Ba6PtAu2In (space group R3) by r2SCAN meta-GGA => V_zz(In) 6.55 ×10²¹ V/m², asymmetry parameter of the electric field gradient at In 0.00, modulus of the indium nuclear quadrupole coupling e²Qq/h 122 MHz, highest ν_NQR(In) 20.4 MHz
Ca₈Zn₂Al (space group Immm, orthorhombic) by r2SCAN meta-GGA => V_zz(Zn) 1.63 ×10²¹ V/m², asymmetry parameter of the electric field gradient at Zn 0.22, modulus of the zinc nuclear quadrupole coupling e²Qq/h 4.82 MHz, highest ν_NQR(Zn) 1.43 MHz, V_zz(Al) -0.60 ×10²¹ V/m², asymmetry parameter of the electric field gradient at Al 0.43
CsHIBr (space group Pm, monoclinic) by r2SCAN+rVV10 => V_zz(Br) 36.7 ×10²¹ V/m², asymmetry parameter of the electric field gradient at Br 0.08, modulus of the bromine nuclear quadrupole coupling e²Qq/h 274 MHz, highest ν_NQR(Br) 137 MHz
K₂LiCaI₅ (space group Cmc2₁, orthorhombic) by r2SCAN+rVV10 => V_zz(Li) 0.095 ×10²¹ V/m², asymmetry parameter of the electric field gradient at Li 0.47, modulus of the lithium nuclear quadrupole coupling e²Qq/h 0.092 MHz, highest ν_NQR(Li) 0.048 MHz, V_zz(Ca) -1.22 ×10²¹ V/m², asymmetry parameter of the electric field gradient at Ca 0.49